DFT results

Task: estimate the r²SCAN+rVV10 result for antipolar o-Hf0.5Zr0.5O2 (Pbca) doped with 12.5 cat.% V and with N on 6.25% of the anion sites (fully relaxed, single Hf14Zr14V4O60N4 SQS).
Answer: mean Bader charge of V 2.17 e, mean Bader charge of Hf 2.72 e, mean Bader charge of Zr 2.69 e, mean Bader charge of O -1.33 e and mean Bader charge of N -1.15 e

Q: What does HSE06 on r²SCAN geometries give for an O atom (bonded to 2 In, 1 Ga and 1 Zn; 2.82 Å from the defect) at an O vacancy holding one H (charge +1; as H on metal; the missing O was bonded to 1 In, 2 Ga and 1 Zn; nearest metals Ga at 1.8 Å, In at 2.0 Å, Ga at 2.5 Å, Zn at 2.6 Å and Ga at 3.7 Å) in amorphous In-Ga-Zn oxide (In:Ga:Zn = 1:2:1) (remark: such values missed their lab check; a learned potential made the glass; the sign means little, as η is near 1)?
A: The quadrupole coupling C_Q of ¹⁷O is 3.73 MHz.